Calculated properties

crystal; space group; system; method; remark; result
the reactant complex of the gas-phase abstraction W((CH3)3CN)2(N(CH3)2)2 + OH → W((CH3)3CN)2(CH3NCH2)(N(CH3)2) + H2O; -; doublet; PW6B95-D3(BJ)//ωB97X-D3(BJ); not checked against measurements; ΔH_298 with respect to the isolated reactants -166.9 kJ/mol
4H-carborundum; -; Ag incorporated on the Si sublattice, 4H polytype, charge +1, spin 1, on the hexagonal site of Si, about C1 symmetry, nucleus: C with 4 Si at 1.88 to 1.89 Å, 2.9 Å from the atom with the most spin, mean of 2 alike; PBEsol on HSE06 geometries; -; "isotropic ¹³C hyperfine coupling constant 5.63 MHz; ¹³C anisotropic hyperfine parameter b (A∥ = a + 2b) 2.18 MHz; net unpaired spin inside the atomic Voronoi polyhedron 0.041 electrons"
nitrided SiO2/4H-SiC (polar faces); -; "C atom (bonded to 1 H at 1.09 Å, 1 C at 1.70 Å and 2 Si at 1.85 Å; 4.1 Å from the defect's centre; 0.1 Å into the amorphous SiO2 from the interface at the Si face (0001) of 4H-SiC) at an O vacancy with added 2 H (charge +2; 1.3 Å into the amorphous SiO2 from the interface at the Si face (0001) of 4H-SiC) in a stack"; r²SCAN ΔSCF on HSE06 geometries; "atoms' shifts narrowly missed their lab check; one small model of the interface; includes this model's interface dipole"; C 1s CLS vs. the mean BE inside defect-free 4H-SiC 2.71 eV
perovskite SrTiO3 with 1 Sr replaced by Ba and 1 Ti by Hf in a supercell of 8 formula units; -; one quasi-random cell, stress-free, space group R3; r²SCAN+rVV10; not checked against measurements; "average Sr bond length 2.742 Å; minimum first-shell bond length R_min of Sr 2.596 Å; effective coordination number of Sr 11.1; max. Sr displacement from ideal site 0.12 Å; average Ba bond length 2.810 Å; minimum first-shell bond length R_min of Ba 2.718 Å"
amorphous In-Ga-Zn oxide (In:Ga:Zn = 1:4:1); -; "O atom (bonded to 3 Ga; 3.99 Å from the defect) at an O vacancy (charge +2; the missing O was bonded to 1 In, 1 Ga and 1 Zn; nearest metals Zn at 2.2 Å, In at 2.4 Å, Ga at 2.7 Å, Ga at 3.2 Å and Ga at 3.8 Å)"; r2SCAN; "not checked against measurements; a learned potential made the glass; without the cell's charged background, about 0.2 eV higher per unit of positive charge; with the core hole its sign may differ"; "initial-state O 1s core-level binding energy shift relative to the O average in the defect-free film 0.04 eV; initial-state O 1s core-level binding energy shift relative to the same atom in the defect-free structure 0.20 eV"
Si–Si bond oxidation in Si(OH)3-SiH2SiH3 (Si cluster model) by aqueous HO2⁻; -; with 3 extra water molecules treated explicitly, 1 mol L⁻¹ etchant, oxidation via a multistep mechanism; ωB97M-V/SMD//B3LYP-D4; this method missed its lab check; "electronic complexation energy (reactant complex minus separated reactants) -83.1 kJ/mol; electronic energy change from the separated reactants to the first transition state (forming the Si-O bond) -56.7 kJ/mol; electronic energy of INT (adduct) relative to infinitely separated reactants -77.1 kJ/mol; electronic energy of the second transition state relative to the separated reactants, Si-O forms, Si-Si breaks, O-O breaks and H transfer -44.2 kJ/mol; electronic energy of the post-reaction complex with respect to the separated reactants -619.7 kJ/mol"
the aqueous oxidation of the Si-Ge bond of Si(GeH3)2(OH)-GeH3 (a cluster model of SiGe) by H2SO5; -; 3 further explicit waters, etchant at 1 mol/L, its parts already together, multistep oxidation; r²SCAN-D4/SMD//B3LYP-D4; "this method missed its lab check; in ωB97M-V/SMD it lies below a neighboring minimum, so is no barrier from that side"; G_rel of the 1st TS (Si–O formation with 2-fold H transfer, 25 °C, separated reactants as reference) 64.9 kJ/mol
SiO2(101)-supported Cu_5 (α-cristobalite phase, 2.4 –OSiMe3 and 2.4 –OH per nm² of surface); -; lowest-energy flat-lying configuration; r²SCAN+rVV10; "may include a change of the surface itself; an atom lies within the surface; the flat form isn't level"; "closest contact with a surface O atom 2.03 Å; Bader charge transfer from the cluster to the support (positive when the cluster loses electrons) 0.18 e; ms of the cluster (Hirshfeld, net) 0.7 μB; energy to detach the cluster from the support with its shape held frozen (positive if bound) 1.68 eV"
clean m-HfO2(-111); -; "Cl atom (in Cl3Si; bonded to Si) of the adsorbed product of the step SiCl3* → SiCl2* + Cl* (earlier: Si2Cl6 dissociates at its bond to SiCl3; SiCl3 = trichlorosilyl), surface coverage 0.76 nm⁻²"; r²SCAN on r²SCAN+rVV10 geometries; the product may have lower forms; "atoms-in-molecules (AIM) charge on Cl in the ground state -0.74 e; Bader atomic charge q(Cl) in the core-hole final state, hole charge counted 0.01 e; adsorbate Bader electron gain in the core-hole state (overstates charge transfer) 0.22"
Ag at the (11-22)[1-100] symmetric tilt grain boundary in hcp Ru; -; boundary loaded with 1.06 solute atoms per nm²; PBEsol; the same calculation in r2SCAN missed its lab check; solute segregation energy from its most stable site in bulk Ru to the most favourable segregation site (negative for exothermic segregation) -0.45 eV
single C atom inserted into amorphous Ta75Si25; -; one periodic cell, energetically preferred site, d(Ta) = 2.15, 2.16, 2.16, 2.18, 2.23, 2.30 Å, ZPE-uncorrected; RPBE on rescaled r²SCAN geometries; "not checked against measurements; a learned potential made the glass"; heat of solution per atom at the most favorable site, relative to diamond -1.72 eV
amorphous indium gallium zinc oxide with an atomic ratio of In:Ga:Zn = 3:1:1; -; "In atom (bonded to 6 O; 3.64 Å from the defect) at an O vacancy holding two H (charge +2; as one H on metal and a hydroxyl; the missing O was bonded to 2 In and 1 Ga; nearest metals Ga at 1.7 Å, In at 2.3 Å, In at 2.9 Å, In at 3.3 Å and Zn at 3.4 Å)"; LAK on r²SCAN geometries; "such values missed their lab check, which had only other elements; a learned potential made the glass; includes a lasting rearrangement of the glass"; ¹¹⁵In nuclear quadrupole coupling constant (C_Q) 81 MHz
gallium(III) arsenide; -; complex of a vacant Ga site and S incorporated on the As sublattice, charge -1, spin 1/2, about Cs symmetry, nucleus: Ga with 4 As at 2.46 to 2.50 Å, 2.47 Å from the atom with the most spin, mean of 2 alike; HSE06; -; "net unpaired spin inside the atomic Voronoi polyhedron 0.035 electrons; site-projected net spin of s character (PAW sphere) 0.002 electrons; p-orbital spin population in the atom's PAW sphere 0.022 electrons; integrated d spin density inside the atomic PAW sphere 0.006 electrons"
Zr_Co defect 0.2 Å beneath the Al/Co-terminated (110) surface of CoAl; -; -; rev-vdW-DF2; -; "height of the zirconium atom over the uppermost atoms of the pristine surface 0.56 Å; off-centre displacement of the zirconium atom 0.76 Å; closest zirconium–aluminum contact distance 2.69 Å; closest zirconium–cobalt contact distance 2.84 Å; Bader charge on Zr 0.79 e; max. host atom displacement 0.22 Å"
magnesium aluminum oxide; Fd-3m; spinel, (111)[1-10] shear, all other stress components relaxed; r2SCAN; -; "relative volume change at 1.4% shear strain 0.0 %; relative volume change at 3.5% shear strain 0.0 %; relative volume change at 7% shear strain -0.1 %; relative volume change at 10.5% shear strain -0.3 %; relative volume change at 14% shear strain -0.6 %; relative volume change at 17.5% shear strain -1.0 %"
an O vacancy with added N near the interface of amorphous ZrO2 on amorphous Al2O3; -; 0.1 Å into the amorphous Al2O3 from interface 1; HSE06; "one site in one model; includes a wider rearrangement of the stack; a lower structure may be missing; the passivant doesn't stay bonded at the defect; an unsure charge correction; its depth differs with its charge; not checked against measurements"; detachment energy of nitrogen as a free atom when the Fermi level lies at the valence band edge of amorphous ZrO2 5.14 eV